Simulation summary

With r2SCAN+D3(BJ), we obtain for AlSe (aluminium monoselenide) in R-3m (constrained to the AlTe lattice) a calculated E_g of 0.99 eV.
Calculations on Al2BP2As in P3m1 (biaxially strained by +1% in the (0001) plane, cell otherwise fixed) with B3LYP yield a calculated E_g of 2.49 eV.
With LAK, we obtain for the Ti-Hg compound TiHg in Pmma a calculated E_g of 0.00 eV.
With DD-r2SCANH, we obtain for NaKTeBr6 in P312 a calculated E_g of 4.33 eV.